Calculated properties

1. As2OSeS (C2/m): DFT (LDA) (remark: doubtful: it includes the strain energy of another functional's geometry) mixing enthalpy with respect to C2/m As$_{2}$OS$_{2}$ and C2/m As$_{2}$OSe$_{2}$ -4.934 meV per atom